1. CoCuCrS4 (P222): HSE06 (remark: doubtful) total magnetic moment per atom 0.29 Bohr magnetons per atom
2. CaB2HfO6 (R-3c): HISS+SOC calculated E_g 8.00 eV
3. HfV3S3Se5 (Pm): PBEsol+SOC N(E) within ~0.4 eV of E_F 0.603 states/eV per atom, maximum local spin moment 1.105 μ_B, max. abs. orbital moment on a single atom 0.020 μ_B
4. HfPdCuIn (F-43m), +4.5% (110) biaxial strain, out-of-plane dimension fixed: LDA (VWN) N(E) within ~0.2 eV of E_F 0.446 states/eV per atom, mean carrier speed at the Fermi energy 4.946 10⁵ m/s
5. TaWIr6 (P4/mmm): r²SCAN ab-plane electron-phonon resistivity at 300 K 10.79 uOhm cm, c-axis electron-phonon resistivity at 300 K 10.50 uOhm cm, λ_ep 0.293, 300 K electron mean free path 13.24 nm
6. PtSSe (C2/m), biaxial ε_∥ = +1.2%, (100) plane: optPBE-vdW (remark: without LO-TO splitting) highest optical phonon frequency at Γ 307 cm-1
7. Pt3Si2 (R-3m), in the unit cell of Co3Si2: PBEsol (remark: without LO-TO splitting) highest optical phonon frequency at Γ 718 cm-1
8. ErAuCu4 (F-43m): WC calculated E_g 0.00 eV